DFT results

K2TlCrF6 (space group Fm-3m)
functional: GGA-PBEsol
net moment: 0.3 μB per atom

Hf2ZrVSe8 (space group P-3m1, #164), +2% biaxial strain in (0001), no Poisson relaxation
functional: PBE+D3(BJ)
density of states within about 0.4 eV of the Fermi level: 0.328 states/eV per atom
spin polarisation near the Fermi level: 58.50 %
largest spin moment on one atom: 1.313 μB
energy relative to the unstrained cell: 7.169 meV/atom
mean in-plane stress, positive in tension: 2.405 GPa